Ca9Nb2O9 in I4/mmm was studied in DFT (r2SCAN), where its B_0 equals 119 GPa.
Ir4Si3As2Te3 in P1 was studied in r2SCAN+rVV10, where its B_0 equals 154 GPa.
Within DFT (r2SCAN), iron cobalt nickel silicide (Fe5Co9NiSi5) in P21 is found to have a B_0 of 219 GPa.
Within r2SCAN+rVV10, Bi2CdSe4 in Fd-3m is found to have a B_0 of 56 GPa.
Ni2GaSi in Fm-3m was studied in DFT (r2SCAN), where its B_0 equals 189 GPa.
Within DFT (r2SCAN), the Nb-Rh-Pd compound NbRh3Pd2 in R3m is found to have a B_0 of 236 GPa.
nickel gallium antimonide (Ni3Ga4Sb) in R3m was studied in DFT (r2SCAN), where its B_0 equals 117 GPa.
Within DFT (r2SCAN), the Y-Zn-Al compound Y2Zn16Al in R3m is found to have a B_0 of 96 GPa.
Sc2Mg3Pb3 in P63/mcm was studied in DFT (r2SCAN), where its B_0 equals 50 GPa.
Within r2SCAN+rVV10, Ag2MnSiSe4 in Pmn21 is found to have a B_0 of 51 GPa.
Within DFT (r2SCAN), the Co-Ni-Pt compound Co3Ni2Pt in C2 is found to have a B_0 of 223 GPa.
Within DFT (r2SCAN), strontium gallium selenide (Sr2Ga2Se5) in Pna21 is found to have a B_0 of 33 GPa.
Ba3Ge4Te in Pnma was studied in r2SCAN+rVV10, where its B_0 equals 30 GPa.
Within r2SCAN+rVV10, LiSnAsTe in I212121 is found to have a B_0 of 32 GPa.
lithium scandium telluride (LiScTe2) in R-3m was studied in r2SCAN+rVV10, where its B_0 equals 39 GPa.
hafnium gallium tin boride (Hf12Ga4Sn5B12) in P321 was studied in DFT (r2SCAN), where its B_0 equals 150 GPa.
the Hf-Re-Hg compound Hf5Re3Hg3 in P4/nmm was studied in DFT (r2SCAN), where its B_0 equals 137 GPa.
Within r2SCAN+U, lithium manganese oxide (Li4Mn11O24) in C2/m is found to have a B_0 of 77 GPa.
tungsten technetium silicide (W3TcSi8) in P4/mmm was studied in DFT (r2SCAN), where its B_0 equals 232 GPa.
the Tb-Pd-Ga compound Tb3Pd3Ga8 in Imm2 was studied in DFT (r2SCAN), where its B_0 equals 101 GPa.
the Y-Ni compound Y5Ni2 in C2/c was studied in DFT (r2SCAN), where its B_0 equals 55 GPa.
Within DFT (r2SCAN), copper oxide (Cu3O) in I-4m2 is found to have a B_0 of 98 GPa.
Ga5Al3SiO14 in R3 was studied in DFT (r2SCAN), where its B_0 equals 182 GPa.
the Mg-Zn compound MgZn3 in P63/mmc was studied in r2SCAN+rVV10, where its B_0 equals 73 GPa.
Within DFT (r2SCAN), SrSnTe2 in Pm is found to have a B_0 of 27 GPa.
Within DFT (r2SCAN), Ti3Mo4 in R-3m is found to have a B_0 of 182 GPa.
Within DFT (r2SCAN), yttrium germanide (Y2Ge3) in Immm is found to have a B_0 of 80 GPa.
Hf3C2P2 in P-3m1 was studied in DFT (r2SCAN), where its B_0 equals 180 GPa.
Within DFT (r2SCAN), pyrite platinum diphosphide is found to have a B_0 of 191 GPa.
Ca7CuAl17Se32 in P1 was studied in DFT (r2SCAN), where its B_0 equals 36 GPa.
aluminum hafnium oxide (Al2Hf2O7) in Fd-3m was studied in DFT (r2SCAN), where its B_0 equals 254 GPa.
magnesium iron titanium nitride (Mg2FeTi3N6) in C2/m was studied in DFT (r2SCAN), where its B_0 equals 231 GPa.